Calculated properties

compound & system & theory & remark & result \\
\hline
α-cristobalite SiO2(101) with 4.9 single silanols per nm² & reaction O-Sn(NMe2)3* → O-SnH(NMe2)2* + MeN=CH2 (β-hydride elimination; following O-H* + Sn(NMe2)4 → O-Sn(NMe2)3* + HNMe2; the grafted Sn is bonded to one O of the surface), 1.63 nm² cell & transition-state theory on ωB97M-V//r2SCAN+rVV10 & not checked against measurements & log10 of the rate constant of crossing the barrier in s⁻¹ (100 °C) -17.8; log10 of the rate constant of crossing the barrier in s⁻¹ (200 °C) -11.3; log10 of the rate constant of crossing the barrier in s⁻¹ (300 °C) -7.0; log10 of the rate constant of crossing the barrier in s⁻¹ (400 °C) -4.0 \\
Si(001)-(2×1):H with non-rebonded SB steps & reaction SnCl4(g) + H* → SnCl3* + HCl(g) (exchange with a surface group; the two bonds swap partners) at a surface Si atom at a step's edge, slab model with a 4.73 nm² lateral cell & transition-state theory on r2SCAN+rVV10 & not checked against measurements & log10 of the rate constant of crossing the barrier in s⁻¹ (from the adsorbed state, 800 °C) 5.9; log10 of the rate constant of crossing the barrier in s⁻¹ (from the adsorbed state, 1000 °C) 7.1 \\
otherwise hydrogen-terminated Si(001) 2x1 surface & reaction AsH3(g) → AsH2* + H* (dissociative adsorption) at the two atoms of one dimer (bare Ge and bare Ge), slab model with a 2.36 nm² lateral cell & transition-state theory on ωB97M-V//r2SCAN+rVV10 with a CCSD(T) cluster correction & r2SCAN+rVV10 missed its lab check on barriers & log10 of the rate constant of crossing the barrier in s⁻¹ (from the adsorbed state, 800 °C) 9.1; log10 of the rate constant of crossing the barrier in s⁻¹ (from the adsorbed state, 1000 °C) 9.6 \\
β-Si3N4(0001) with 6.0 OH and 6.0 NH per nm² & etch step (*N)2(*NH)SiF + HF(g) + H2O(g) → (*N)(*NH)SiF2 + *NH + H2O(g) (HF breaking the Si-N back bond (to *N), with H2O as the proton's relay), 1.50 nm² cell & transition-state theory on ωB97M-V//r2SCAN+rVV10 & r2SCAN+rVV10 missed its lab check on barriers; the surface is metastable, as it has a lower form & log10 of the rate constant of crossing the barrier in s⁻¹ (from the adsorbed state, 25 °C) -11.0; log10 of the rate constant of crossing the barrier in s⁻¹ (from the adsorbed state, 250 °C) -1.5; log10 of the rate constant of crossing the barrier in s⁻¹ (from the adsorbed state, 600 °C) 3.5 \\